Simulation summary

Compound; Space group; Method; Result
SbOI; P4/nmm, no. 129; rev-vdW-DF2; "lowest photon energy hν with α ≥ 10 μm⁻¹ 2.187 eV; reflectance (589 nm) 37.08 %; refractive index n (λ = 589 nm) 4.091; k at 589 nm 0.295; refractive index n (λ = 193 nm) 0.994; k at 193 nm 1.346"
GaSeTe; P1, no. 1; GGA-PBEsol; atomic volume 26 Å^3/atom